First-principles data

We ran DFT-r2SCAN on Fe6Ga in R-3m and found that its bulk modulus B is 171 GPa.